{"formula": "TaWMo2", "sg": "Immm", "xc": "DFT (r2SCAN)", "V/N [Å³/atom]": 16.2}
{"formula": "Na4Y2ScInSe8", "sg": "C2/m", "xc": "PET-OMat-S (machine-learned potential)", "V/N [Å³/atom]": 25.2}
{"formula": "La4SOSe4", "sg": "Amm2", "xc": "SevenNet-l3i5+D3(BJ) (machine-learned potential)", "V/N [Å³/atom]": 25.7}
{"formula": "Ag3PSe4", "sg": "Pmn2_1", "xc": "DFT (r2SCAN)", "V/N [Å³/atom]": 24.3}
{"formula": "SrCaPt6Ga4", "sg": "P6/mmm", "xc": "SevenNet-0 (machine-learned potential)", "V/N [Å³/atom]": 18.7}
{"formula": "Hf6Ga2N", "sg": "P4/mmm", "xc": "DFT (r2SCAN)", "V/N [Å³/atom]": 18.1}
{"formula": "Nb3MoCu2Al6", "sg": "P3m1", "xc": "DFT-PBEsol", "V/N [Å³/atom]": 14.6}
{"formula": "LaTi2Rh2", "sg": "I4/mmm", "xc": "DFT (r2SCAN)", "V/N [Å³/atom]": 19.9}